Task: estimate the WC result for trigonal ScInAlN$_{3}$ (P3m1, trigonal) (-0.5% biaxial strain in the (0001) plane).
Answer: E$_{strain}$ 0.919 meV/atom and average in-plane stress (tensile positive) -2.500 GPa